Calculated properties

crystal, symmetry, system, theory, remark, result, experiment
MoAl5, R-3c, "Mg substituting for Mo, 1 in 8", r2SCAN, -, cell parameter a 4.916 Å; c lattice constant 26.41 Å; mean distance between the dopant and its 12 nearest neighbours 2.846 Å; volumetric strain based on volume per atom 1.292 %, -
Nd₂CuZn₄Ga₃, No. 115, -, PBEsol, -, cell parameter a 4.175 Å; c lattice constant 10.35 Å; ρ_calc 7.571 g/cm³; mean nearest-neighbour distance 2.608 Å; average nearest-neighbor distance around Nd (CN = 16) 3.259 Å, -
OsO₂Cl₂, No. 69, -, r2SCAN+D3(BJ), -, cell parameter a 5.238 Å; unit-cell parameter b 5.240 Å; c lattice constant 13.85 Å; ρ_calc 5.123 g/cm³; mean nearest-neighbour distance 2.042 Å; mean Cl NN distance 2.326 Å, -
Ta₂Te₃, -, "point defect Cl_Te (site 2 of 3) in a sheet, substituted fraction x = 1/18", r2SCAN, -, cell parameter a 3.503 Å; unit-cell parameter b 20.51 Å; distance between the outermost atomic planes 4.880 Å; mean distance between the dopant and its 3 nearest neighbours 2.540 Å; areal strain based on area per atom -0.042 %, -
double perovskite La₂ZnTiO₆, -, "point defect Sc_La, substituted fraction x = 1/8", HSE06, -, cell parameter a 5.500 Å; unit-cell parameter b 5.623 Å; c lattice constant 9.581 Å; mean distance between the dopant and its 8 nearest neighbours 2.422 Å; volumetric strain based on volume per atom -1.517 %, -
InSiTe3, P-31m, "Pt substituting for Te, 1 in 18", r2SCAN+rVV10, -, cell parameter a 7.009 Å; c lattice constant 7.213 Å; average distance from the dopant site to its nearest neighbor 2.270 Å; volumetric strain based on volume per atom -2.250 %, -
L10 NbIr, -, "point defect Ba_Nb, substituted fraction x = 1/16", PBEsol, -, cell parameter a 2.864 Å; c lattice constant 3.882 Å; mean distance between the dopant and its 12 nearest neighbours 2.954 Å; volumetric strain based on volume per atom 2.319 %, -
HfTiAg₂, No. 35, -, r2SCAN, -, cell parameter a 4.731 Å; unit-cell parameter b 4.740 Å; c lattice constant 6.454 Å; ρ_calc 10.14 g/cm³; mean nearest-neighbour distance 2.828 Å; average nearest-neighbor distance around Ti (CN = 14) 3.057 Å, -
half-Heusler TiRhSb, -, -, r2SCAN, -, cell parameter a 6.105 Å; ρ_calc 7.957 g/cm³; mean nearest-neighbour distance 2.643 Å; shortest interatomic distance 2.643 Å, a = 6.088 Å (MgAgAs type)
ScAlO3 perovskite, Pnma, "Pb substituting for Sc, 1 in 8", r2SCAN, -, cell parameter a 5.247 Å; unit-cell parameter b 7.264 Å; c lattice constant 4.980 Å; mean distance between the dopant and its 8 nearest neighbours 2.419 Å; volumetric strain based on volume per atom 2.262 %, -
Ti₂SnO₆, No. 162, -, r2SCAN, -, cell parameter a 5.012 Å; c lattice constant 4.449 Å, -
MnRhIrSi, F-43m, -, r2SCAN, -, cell parameter a 5.966 Å; ρ_calc 11.83 g/cm³; mean nearest-neighbour distance 2.584 Å; average nearest-neighbor distance around Ir (CN = 8) 2.584 Å, -
Sc3Au3Zn2Sn, Amm2, -, r2SCAN, "doubtful: the k-mesh, or the interpolation on it, may be too coarse", cell parameter a 3.507 Å; unit-cell parameter b 12.78 Å; c lattice constant 7.579 Å, -
Sc₅Pd₄Au, No. 123, -, r2SCAN, -, cell parameter a 3.287 Å; c lattice constant 16.84 Å; ρ_calc 7.736 g/cm³; mean nearest-neighbour distance 2.862 Å; shortest interatomic distance 2.854 Å, -
Ti4AlSiC2, P-6m2, "Hf substituting for Ti (site 1 of 2), 1 in 16", r2SCAN, -, cell parameter a 3.070 Å; c lattice constant 13.27 Å; mean distance between the dopant and its 3 nearest neighbours 2.223 Å; volumetric strain based on volume per atom 1.348 %, -
Hf₃ZrCN₂, No. 160, "point defect Cl_N (next to 6 Hf), substituted fraction x = 1/8", r2SCAN, -, cell parameter a 3.257 Å; c lattice constant 32.24 Å; mean distance between the dopant and its 6 nearest neighbours 2.498 Å; volumetric strain based on volume per atom 2.624 %, -